DFT results

formula	symmetry	functional	remark	result	measured
Sn₈Ru₁₆Ta₆Ti₂Sr₄K	I4mm, #107	r2SCAN+rVV10	-	elongation of the equilibrium shape 1; flatness of the equilibrium shape 7.23; share of the equilibrium shape on its main form of face 78 %; mean surface energy of the equilibrium shape 0.58 J/m²; formation energy of a 5 nm particle -0.302 eV per atom	-
Pb₆S₅	C2/m, #12	r2SCAN+rVV10	-	elongation of the equilibrium shape 1.06; flatness of the equilibrium shape 1.02; share of the equilibrium shape on its main form of face 38 %; mean surface energy of the equilibrium shape 0.36 J/m²; formation energy of a 5 nm particle -0.428 eV per atom; sphericity of the equilibrium shape 0.90	-
Ni₄PrB	P6/mmm, #191	r²SCAN	-	elongation of the equilibrium shape 1; flatness of the equilibrium shape 1.06; share of the equilibrium shape on its main form of face 34 %; mean surface energy of the equilibrium shape 1.88 J/m²; formation energy of a 5 nm particle -0.185 eV per atom; sphericity of the equilibrium shape 0.97	-
KYbP₂O₇·2H₂O	P2₁/c, #14	r²SCAN	with most of the surface rearranged	elongation of the equilibrium shape 1.03; flatness of the equilibrium shape 1.15; share of the equilibrium shape on its main form of face 61 %; mean surface energy of the equilibrium shape 0.44 J/m²; formation energy of a 5 nm particle -2.131 eV per atom; sphericity of the equilibrium shape 0.81	-
K₂SiTeO₆	R3, #146	r2SCAN+rVV10	-	elongation of the equilibrium shape 1; formation energy of a 5 nm particle -1.930 eV per atom	-
BeP₂	C2/c, #15	r²SCAN	-	elongation of the equilibrium shape 1; flatness of the equilibrium shape 1.16; share of the equilibrium shape on its main form of face 46 %; mean surface energy of the equilibrium shape 0.96 J/m²; formation energy of a 5 nm particle -0.269 eV per atom; sphericity of the equilibrium shape 0.90	-
Al₂Zn₁₂LiCs	Cm, #8	r2SCAN+rVV10	-	elongation of the equilibrium shape 1.02; flatness of the equilibrium shape 1.01; share of the equilibrium shape on its main form of face 17 %; mean surface energy of the equilibrium shape 0.82 J/m²; formation energy of a 5 nm particle 0.098 eV per atom; sphericity of the equilibrium shape 0.96	-
1T-ZrTe₂	-	r2SCAN+D4	-	elongation of the equilibrium shape 1; flatness of the equilibrium shape 3.8; share of the equilibrium shape on its main form of face 60 %; mean surface energy of the equilibrium shape 0.28 J/m²; formation energy of a 5 nm particle -0.970 eV per atom; sphericity of the equilibrium shape 0.71	-
Nb₃LiO₆	P6₃/mcm, #193	r²SCAN	-	elongation of the equilibrium shape 1	-
NiPrSiN	P4/nmm, #129	r²SCAN	-	elongation of the equilibrium shape 1; flatness of the equilibrium shape 1.2; share of the equilibrium shape on its main form of face 51 %; mean surface energy of the equilibrium shape 1.41 J/m²; formation energy of a 5 nm particle -0.981 eV per atom; sphericity of the equilibrium shape 0.91	-
TaCuCs₂Se₄	P2/c, #13	r2SCAN+rVV10	-	elongation of the equilibrium shape 2.36; flatness of the equilibrium shape 1.24; share of the equilibrium shape on its main form of face 32 %; mean surface energy of the equilibrium shape 0.27 J/m²; formation energy of a 5 nm particle -1.076 eV per atom; sphericity of the equilibrium shape 0.82	-
La3Mg3HfTaO12	P1	r²SCAN	-	elongation of the equilibrium shape 1.12; flatness of the equilibrium shape 1.06; share of the equilibrium shape on its main form of face 13 %; sphericity of the equilibrium shape 0.95	-
Sc5Te6	C2/m	r2SCAN+rVV10	-	elongation of the equilibrium shape 1.01; flatness of the equilibrium shape 1.01; share of the equilibrium shape on its main form of face 61 %; mean surface energy of the equilibrium shape 0.53 J/m²; formation energy of a 5 nm particle -1.286 eV per atom; sphericity of the equilibrium shape 0.83	-
Zn₄Ir₈NaK₃Ge₈	P4mm, #99	r2SCAN+rVV10	-	elongation of the equilibrium shape 1; flatness of the equilibrium shape 8.1; share of the equilibrium shape on its main form of face 81 %; mean surface energy of the equilibrium shape 0.35 J/m²; sphericity of the equilibrium shape 0.49	-
Sc₈TlSe₃S₉	Cm, #8	r²SCAN	-	elongation of the equilibrium shape 1; flatness of the equilibrium shape 5.02; share of the equilibrium shape on its main form of face 71 %; mean surface energy of the equilibrium shape 0.24 J/m²; formation energy of a 5 nm particle -1.947 eV per atom; sphericity of the equilibrium shape 0.61	-
layered perovskite MoSr₂O₄	I4/mmm, #139	r²SCAN	-	elongation of the equilibrium shape 1; flatness of the equilibrium shape 1.18; share of the equilibrium shape on its main form of face 33 %; mean surface energy of the equilibrium shape 1.07 J/m²; formation energy of a 5 nm particle -2.621 eV per atom; sphericity of the equilibrium shape 0.91	-
ScCsO₂	P6₃/mmc, #194	r²SCAN	-	elongation of the equilibrium shape 1; flatness of the equilibrium shape 1.48; share of the equilibrium shape on its main form of face 67 %; mean surface energy of the equilibrium shape 0.27 J/m²; formation energy of a 5 nm particle -2.763 eV per atom; sphericity of the equilibrium shape 0.89	-
Ti₃C	Immm, #71	r²SCAN	-	elongation of the equilibrium shape 1.07; flatness of the equilibrium shape 1.1; share of the equilibrium shape on its main form of face 29 %; mean surface energy of the equilibrium shape 2.06 J/m²; formation energy of a 5 nm particle -0.238 eV per atom; sphericity of the equilibrium shape 0.91	-
Ir₂Sc₂O₇	Fd3̄m, #227	r²SCAN	-	elongation of the equilibrium shape 1; flatness of the equilibrium shape 1; mean surface energy of the equilibrium shape 1.48 J/m²; formation energy of a 5 nm particle -2.050 eV per atom	-
NbSc₂Ba₅O₉Br₂	P4mm, #99	r2SCAN+rVV10	-	elongation of the equilibrium shape 1; flatness of the equilibrium shape 4.24; share of the equilibrium shape on its main form of face 70 %; mean surface energy of the equilibrium shape 0.44 J/m²; formation energy of a 5 nm particle -3.127 eV per atom; sphericity of the equilibrium shape 0.64	-
Ti₃O	P312, #149	r²SCAN	-	elongation of the equilibrium shape 1; flatness of the equilibrium shape 1.07; share of the equilibrium shape on its main form of face 50 %; mean surface energy of the equilibrium shape 2.08 J/m²; formation energy of a 5 nm particle -1.294 eV per atom; sphericity of the equilibrium shape 0.93	-
Ge	-	r2SCAN+rVV10	-	elongation of the equilibrium shape 1; flatness of the equilibrium shape 1; mean surface energy of the equilibrium shape 1.29 J/m²; formation energy of a 5 nm particle 0.222 eV per atom; sphericity of the equilibrium shape 0.98	surface energy = 1.06 J/m² ({111} implied)
Ti₂B₃	Cmcm, #63	r²SCAN	-	elongation of the equilibrium shape 1.01; flatness of the equilibrium shape 1.25; share of the equilibrium shape on its main form of face 45 %; mean surface energy of the equilibrium shape 3.03 J/m²; formation energy of a 5 nm particle -0.798 eV per atom; sphericity of the equilibrium shape 0.92	-
Y₆Ge₄SiTe	Pmmn, #59	r²SCAN	-	elongation of the equilibrium shape 1.08; flatness of the equilibrium shape 3.9; share of the equilibrium shape on its main form of face 65 %; mean surface energy of the equilibrium shape 0.44 J/m²; formation energy of a 5 nm particle -0.941 eV per atom; sphericity of the equilibrium shape 0.65	-